1. cubic Ta (space group Im-3m), Co_Ta: RPBE on r²SCAN geometries Co site moment, m(Co) 0.0 μB
2. tetragonal Ti2N (space group P4_2/mnm), vacancy-mediated Co diffusion, on the Ti sublattice, in a pair with one Ti vacancy: r2SCAN meta-GGA μ(Co) at the transition state 1.35 μB, relaxation volume at the saddle point -6.4 Å³, nearest cobalt-nitrogen distance at the transition state 1.97 Å